Formula; Space group; Case; Functional; Remark; Result
hydroxylated m-ZrO₂(1̄11) at a bridging OH coverage of 4.5 nm⁻²; -; "O atom (in C12H10Co2O6; bonded to C, and to Zr of the surface) of reacted dicobalt hexacarbonyl tert-butylacetylene (rearranged), θ = 0.75 nm⁻²"; HSE06 ΔSCF on r2SCAN+rVV10 geometries; "not checked against measurements; other products may be lower"; core-level O 1s binding-energy shift (relative to O bonded to C in gaseous CCTBA) -3.38 eV
amorphous In-Ga-Zn oxide (In:Ga:Zn = 1:3:6); -; "O atom (of a hydroxyl; neighbours Zn at 1.94 Å (which has 5 O), In at 2.19 Å (4 O), Ga at 2.32 Å (5 O); H at 0.988 Å; 0.99 Å from the defect) at interstitial H (charge -1; as a hydroxyl; nearest metals Zn at 2.4 Å, Zn at 2.4 Å, Ga at 2.6 Å, In at 2.7 Å and Ga at 3.0 Å)"; LAK ΔSCF on r2SCAN geometries; "a learned potential made the glass; metals trap two of the electrons, and in HSE06 such forms are almost never as stable as charge +1; includes a lasting rearrangement of the glass; without the cell's charged background, about 0.2 eV higher per unit of positive charge"; ΔBE(O 1s) relative to the O mean in the defect-free film 0.45 eV
amorphous multicomponent oxide with In, Ga and Zn cations in a mole ratio of 3:2:1; -; O atom (neighbours Ga at 1.81 Å (which has 4 O), In at 2.11 Å (5 O), In at 2.16 Å (6 O)), no defects, quench #3; LAK ΔSCF on r2SCAN geometries; "not checked against measurements; a learned potential made the glass"; ΔBE(O 1s) relative to the O mean in the defect-free film -0.05 eV
α-cristobalite SiO₂(101) with 4.9 Q³ silanols/nm²; -; "O atom (in C4H13N2O3Si; bonded to 2 O) of the adsorbed product of the step O-SiH(NMe2)2* + O3 → O-SiH(NMe2)(NMeCH2-OOOH)* (earlier: SiH(NMe2)3 binds at O-H and loses NMe2 as HNMe2), θ = 0.61 nm⁻²"; PBEsol ΔSCF on r2SCAN+rVV10 geometries; "not checked against measurements; the product may have lower forms; less sure, as electrons probably drifted into a level that the hole pulls down"; core-level shift of O 1s with respect to the O bonded to 2 O in gaseous O₃ -6.76 eV
amorphous Ga-Zn oxide (Ga:Zn = 5:1); -; "O atom (of a hydroxyl; neighbours Ga at 1.97 Å (which has 4 O), Ga at 2.22 Å (5 O), Zn at 2.22 Å (5 O); H at 0.972 Å; 0.97 Å from the defect) at interstitial H (charge -1; as a hydroxyl; nearest metals Ga at 2.2 Å, Zn at 2.5 Å, Ga at 2.5 Å, Ga at 2.7 Å and Ga at 3.1 Å)"; HSE06 ΔSCF on r2SCAN geometries; "a learned potential made the glass; metals trap two of the electrons; includes a lasting rearrangement of the glass; without the cell's charged background, about 0.2 eV higher per unit of positive charge"; ΔBE(O 1s) relative to the O mean in the defect-free film 0.15 eV
non-crystalline SiO₂ layer over a non-crystalline InGaZnO₄ underlayer; -; "O atom (bonded to 2 Ga at 1.85 to 1.86 Å and 1 In at 2.20 Å; 2.5 Å from the defect's centre; 2.4 Å into the amorphous InGaZnO4 from the interface) at an O vacancy with 2 N in place of 2 O beside it (charge +2; 1.1 Å into the amorphous InGaZnO4 from the interface) in a stack"; r2SCAN ΔSCF on HSE06 geometries; "atoms' shifts narrowly missed their lab check; one small model of the interface; includes a wider rearrangement of the stack; an unsure alignment"; O 1s binding energy shift with respect to the same atom without the defect 0.69 eV
wurtzite BeO; P6₃mc, no. 186; (Li_{Be} + V_{O}) complex, charge -1, atom: O with 3 Be at 1.58 Å and 1 Li at 1.83 Å, 1.8 Å from the defect; HSE06 ΔSCF on r2SCAN geometries; such values missed their lab check; O 1s core-electron binding energy shift (ΔCEBE) relative to the pristine lattice -1.54 eV
o-Hf₀.₅Zr₀.₅O₂(100) on a-SiO₂; -; "O atom (bonded to 1 Si at 1.65 Å, 1 Zr at 2.07 Å and 1 Hf at 2.47 Å; 3.6 Å from the defect's centre; at the interface) at an O vacancy with added 2 H (charge +2; 0.7 Å into the amorphous SiO2 from the interface) in a stack"; HSE06 ΔSCF; "atoms' shifts narrowly missed their lab check; one small model of the interface; the alloy is an ordered stand-in; includes a wider rearrangement of the stack"; O 1s core-level binding-energy shift relative to the mean line inside the defect-free orthorhombic Hf₀.₅Zr₀.₅O₂ 1.09 eV
Al2O3 on Si(001); -; "O atom (bonded to 3 Al at 1.73 to 2.03 Å; 3.3 Å from the defect's centre; 2.5 Å into the amorphous Al2O3 from the interface) at a Si dangling bond (backed by two Si and one O) (charge -1; 0.6 Å into the Si from the interface) in a stack"; HSE06 ΔSCF; "atoms' shifts narrowly missed their lab check; one small model of the interface"; O 1s binding energy shift with respect to the same atom without the defect -0.37 eV
amorphous In-Ga oxide (In:Ga = 1:5); -; O atom (neighbours Ga at 1.84 Å (which has 4 O), Ga at 1.86 Å (4 O), In at 2.15 Å (5 O)), defect-free, quenched sample 6; LAK ΔSCF on r2SCAN geometries; "not checked against measurements; a learned potential made the glass"; ΔBE(O 1s) relative to the O mean in the defect-free film 0.26 eV
ZrSiO₄; I4₁/amd, no. 141; (V_{O} + Hᵢ) complex, charge -1, atom: O with 1 Si at 1.62 Å and 2 Zr at 2.25 to 2.34 Å, 4.1 Å from the defect; HSE06 ΔSCF on r2SCAN geometries; such values missed their lab check; O 1s core-electron binding energy shift (ΔCEBE) relative to the pristine lattice -0.75 eV
amorphous In-Ga-Zn oxide (In:Ga:Zn = 2:1:3); -; "O atom (of a hydroxyl; neighbours Ga at 1.83 Å (which has 4 O), Zn at 2.11 Å (5 O), In at 2.47 Å (4 O); H at 1.015 Å; 1.02 Å from the defect) at interstitial H (charge -1; as a hydroxyl; nearest metals Ga at 2.3 Å, Zn at 2.6 Å, Ga at 2.6 Å, In at 2.8 Å and In at 2.8 Å)"; HSE06 ΔSCF on r2SCAN geometries; "a learned potential made the glass; metals trap two of the electrons, and in HSE06 such forms are almost never as stable as charge +1; includes a lasting rearrangement of the glass; without the cell's charged background, about 0.2 eV higher per unit of positive charge"; ΔBE(O 1s) relative to the O mean in the defect-free film 0.81 eV